First-principles data

With r²SCAN, we obtain for LiOH in P4/nmm a direction-averaged hole mass m$_h$ (harmonic mean) of 1.828 m_e. Calculations on BaCaTi2O6 in Fm-3m (biaxially strained by +1.5% in the (111) plane, cell otherwise fixed) with r²SCAN (remark: doubtful: the result may have an error that comes from the set-up or the analysis) yield a direction-averaged hole mass m$_h$ (harmonic mean) of 1.251 m_e. With PBEsol, we obtain for SnGe$_3$Si$_2$N$_8$ in Pm (+0.8% uniaxial strain along [010]) (remark: doubtful) a direction-averaged hole mass m$_h$ (harmonic mean) of 1.943 m_e. Calculations on a sheet of Hf2ZrTi2S10 with revPBE yield a direction-averaged hole mass m$_h$ (harmonic mean) of 0.214 m_e. With PBEsol, we obtain for ZrTi3O8 in Immm (+2% biaxial strain in the (001) plane, other dimensions held) a direction-averaged hole mass m$_h$ (harmonic mean) of 2.350 m_e, an E(ε) − E(0) of 15.80 meV per atom and a mean in-plane stress σ$_∥$ (positive = tensile) of 11.50 GPa. Calculations on GeSi$_5$ in Pm (+2.4% shear strain between [010] and [001]) with PBE yield a direction-averaged hole mass m$_h$ (harmonic mean) of 0.199 m_e. Calculations on GeSSe in Pc with PBEsol yield a direction-averaged hole mass m$_h$ (harmonic mean) of 0.500 m_e and a relative energy E$_{rel}$ (reference: I212121 ordering) of 0.664 meV per atom. With r²SCAN+rVV10, we obtain for ordered Hf$_{0.5}$Zr$_{0.5}$S$_2$ in P2/m a direction-averaged hole mass m$_h$ (harmonic mean) of 0.651 m_e. Calculations on Ga$_3$InSc$_2$N$_6$ in Pm (+1% biaxial strain in the (001) plane) with PBEsol (remark: doubtful: the gap is so narrow that the bands may be inverted) yield a direction-averaged hole mass m$_h$ (harmonic mean) of 0.544 m_e. Calculations on ZrHf$_2$GeO$_8$ in Cm with r²SCAN (remark: doubtful) yield a direction-averaged hole mass m$_h$ (harmonic mean) of 5.176 m_e. With PBEsol, we obtain for SnHfSr$_2$O$_6$ in P4/m a direction-averaged hole mass m$_h$ (harmonic mean) of 1.108 m_e. With LDA, we obtain for Ta3N5 in Cmcm (-3.6% biaxial strain in the (001) plane, other dimensions held) a direction-averaged hole mass m$_h$ (harmonic mean) of 0.493 m_e.